Calculated properties

two-atom system of uncharged N and Cl in free space, lowest electronic state found, head-on collision, by centre-of-mass energy by scalar-relativistic LDA (remark: not checked against measurements) => distance of closest approach r_0 at E = 1 eV 1.197 Å, distance of closest approach r_0 at E = 3 eV 1.154 Å, distance of closest approach r_0 at E = 10 eV 1.058 Å, distance of closest approach r_0 at E = 30 eV 0.921 Å, distance of closest approach r_0 at E = 100 eV 0.731 Å, distance of closest approach r_0 at E = 300 eV 0.516 Å
two-atom system of uncharged Se and Cs in free space, lowest electronic state found, head-on collision, by centre-of-mass energy by scalar-relativistic Hartree-Fock (remark: not checked against measurements) => distance of closest approach r_0 at E = 1000 eV 0.685 Å, distance of closest approach r_0 at E = 3000 eV 0.4801 Å
an isolated pair of neutral B and Zn atoms, lowest electronic state found, head-on collision, by centre-of-mass energy by scalar-relativistic LDA (remark: not checked against measurements) => distance of closest approach r_0 at E = 1000 eV 0.3267 Å, distance of closest approach r_0 at E = 3000 eV 0.2005 Å
two-atom system of uncharged Te and Ba in free space, lowest electronic state found, head-on collision, by centre-of-mass energy by scalar-relativistic PBE0 (remark: not checked against measurements) => distance of closest approach r_0 at E = 1000 eV 0.749 Å, distance of closest approach r_0 at E = 3000 eV 0.537 Å
two-atom system of uncharged He and Ag in free space, lowest electronic state found, head-on collision, by centre-of-mass energy by scalar-relativistic Hartree-Fock (remark: not checked against measurements) => distance of closest approach r_0 at E = 1000 eV 0.2756 Å, distance of closest approach r_0 at E = 3000 eV 0.1552 Å
an isolated pair of neutral P and Pt atoms, lowest electronic state found, head-on collision, by centre-of-mass energy by scalar-relativistic r2SCAN (remark: not checked against measurements; lacks spin-orbit coupling, which matters here) => distance of closest approach r_0 at E = 1 eV 1.612 Å, distance of closest approach r_0 at E = 3 eV 1.561 Å, distance of closest approach r_0 at E = 10 eV 1.445 Å, distance of closest approach r_0 at E = 30 eV 1.275 Å, distance of closest approach r_0 at E = 100 eV 1.042 Å
two-atom system of uncharged Zn and Ba in free space, lowest electronic state found, head-on collision, by centre-of-mass energy by scalar-relativistic Hartree-Fock (remark: not checked against measurements) => distance of closest approach r_0 at E = 1000 eV 0.652 Å, distance of closest approach r_0 at E = 3000 eV 0.4636 Å
two-atom system of uncharged Li and F in free space, lowest electronic state found, head-on collision, by centre-of-mass energy by scalar-relativistic ωB97M-V (remark: not checked against measurements) => distance of closest approach r_0 at E = 1 eV 1.024 Å, distance of closest approach r_0 at E = 3 eV 0.981 Å, distance of closest approach r_0 at E = 10 eV 0.879 Å, distance of closest approach r_0 at E = 30 eV 0.717 Å, distance of closest approach r_0 at E = 100 eV 0.4593 Å, distance of closest approach r_0 at E = 300 eV 0.2937 Å